CCSD(T)//PBE0-D3(BJ) predicts that the gas-phase reaction Si(OMe)4 + NH3 → Si(NH2)(OMe)3 + MeOH (remark: not checked against measurements; the barrier from the reactants' complex may be much higher) has an enthalpy of activation at 298 K (one step, relative to separated reactants) of 122.8 kJ mol⁻¹. transition-state theory with Eckart tunneling on PW6B95-D3(BJ)//ωB97X-D3(BJ) gives the gas-phase ligand exchange RhCl(CO)2 + AlH3 → RhH(CO)2 + AlH2Cl (remark: not checked against measurements; in ωB97M-V at 300 °C it's limited by collisions, so only an upper bound; overstated, as the saddle lies below the reactants; the pair may be trapped as a complex) a log10(k_∞/cm³ molecule⁻¹ s⁻¹) at 100 °C of -9.4, a log10(k_∞/cm³ molecule⁻¹ s⁻¹) at 200 °C of -9.3, a log10(k_∞/cm³ molecule⁻¹ s⁻¹) at 300 °C of -9.3 and a log10(k_∞/cm³ molecule⁻¹ s⁻¹) at 400 °C of -9.2. binary-encounter-Bethe (BEB) theory on Hartree-Fock orbitals with an ωB97M-V threshold gives gaseous BiCl (name: bismuth monochloride) (remark: not checked against measurements) a Maxwell-averaged electron ionisation rate coefficient ⟨σv⟩ at T_e = 2 eV of 7.2e-16 m³/s, a Maxwell-averaged electron ionisation rate coefficient ⟨σv⟩ at T_e = 3 eV of 4.2e-15 m³/s, a Maxwell-averaged electron ionisation rate coefficient ⟨σv⟩ at T_e = 5 eV of 2e-14 m³/s and a Maxwell-averaged electron ionisation rate coefficient ⟨σv⟩ at T_e = 10 eV of 8e-14 m³/s. RPBE predicts that interstitial O in Co (space group Fm-3m) (ferromagnetic, most stable site, O next to 6 Co) (remark: rough, from a coarse k-mesh) has a relaxation volume of 9.3 Å³. RPBE//r2SCAN+rVV10 gives the reaction Zr* + F* + HCl(g) → ZrCl* + HF(g) at a top Zr atom (originally bonded to 6 F) on beta-ZrF₄ (1̄11) (surface area of 1.80 nm² per cell) (remark: not checked against measurements) a reaction energy of ligand uptake of 0.35 eV. rev-vdW-DF2 gives D022 niobium trialuminide (space group I4/mmm) a volume of 15.9 A^3/atom. r²SCAN predicts that interstitial O₂ in an amorphous In–Ga–Zn oxide with atomic ratio In:Ga:Zn = 2:1:1 (site bordering a void, geometry at charge 0: spin-triplet O₂, one O without metal bonds, the other with d(O–Zn) = 2.49 Å) (remark: a learned potential made the glass; not checked against measurements, and a related check on crystals missed; one site in one model; in a larger cell the conduction band may take its electrons) has a (0/-) CTL below the CBM of 0.19 eV. CCSD(T)//ωB97X-D3(BJ) gives the gas-phase dissociative electron attachment e⁻ + Rh(CO)(N2) → Rh(N2)⁻ + CO (remark: not checked against measurements; some of this molecule's thresholds have a large triples correction) a minimum energy thermochemically required for the reaction at 0 K of 1.02 eV. r²SCAN gives C diffusing interstitially in hexagonal lanthanum(III) oxide (space group P3̄m1) (path: the lowest for long-range travel within one plane, charge -2) (remark: a rival form or path lies close; not checked against measurements) a minimum eigenvalue of ΔP_ij = P_ij(saddle) − ⟨P_ij(ground state)⟩, averaged over orientations, P being the elastic dipole tensor (positive for expansion) of -6.5 eV, a middle principal value of the elastic dipole difference between the transition state and the orientational average of the ground state, positive for expansion of -1.4 eV and a highest principal value of the activation elastic dipole tensor (saddle point minus orientation-averaged ground state, positive for expansion) of 9.8 eV. DLPNO-CCSD(T)/CBS//B3LYP-D4 plus ωB97M-V/SMD solvation predicts that the aqueous cleavage of the Si-P bond of SiH2(OH)-PH2 (a cluster model of phosphorus-doped silicon) by HF (3 additional explicit water molecules, 1 M etchant, associative mechanism) (remark: this method missed its lab check; in ωB97M-V/SMD it lies below a neighboring minimum, so is no barrier from that side) has a G(TS2) − G(separated reactants) for Si–P bond breaking with H transfer at 25 °C of 58.1 kJ mol⁻¹. ωB97M-V//ωB97X-D3(BJ) gives the gas-phase protolysis WOCl4 + (CH3)2NNH2 → WO(CH3N(CH3)NH)Cl3 + HCl (remark: this method missed its lab check on transition metals' reaction enthalpies) an enthalpy of reaction at 298 K of -46.2 kJ mol⁻¹, a reaction Gibbs free energy (T = 100 °C, p = 1 bar) of -32.3 kJ mol⁻¹, a reaction Gibbs free energy (T = 200 °C, p = 1 bar) of -28.6 kJ mol⁻¹, a reaction Gibbs free energy (T = 300 °C, p = 1 bar) of -25.1 kJ mol⁻¹ and a reaction Gibbs free energy (T = 400 °C, p = 1 bar) of -21.7 kJ mol⁻¹. r2SCAN-D4/SMD//B3LYP-D4 gives the breaking of the Si-Sn bond in a cluster model of SiGeSn, SiH₃-SnH₃, on reaction with OH⁻ in the aqueous phase (3 additional explicit water molecules, 1 M etchant, associative mechanism) (remark: this method missed its lab check) a Gibbs energy change ΔG for forming the prereaction complex from the separated reactants at 25 °C of 32.6 kJ mol⁻¹, a ΔG_TS1 relative to the sum of the isolated reactants (Si–O bond making, T = 25 °C) of 51.3 kJ mol⁻¹, a Gibbs energy change from the separated reactants to the first intermediate (adduct) at 25 °C of 39.0 kJ mol⁻¹, a free energy of the second transition state (Si–Sn bond breaking) relative to the isolated reactants at 25 °C of 40.5 kJ mol⁻¹, a G_rel of intermediate 2 after bond scission and attachment of a new group to the center (25 °C, reference: separated reactants) of -30.8 kJ mol⁻¹ and a TS3 free energy referenced to the free reactants (H transfer, 25 °C) of -3.3 kJ mol⁻¹.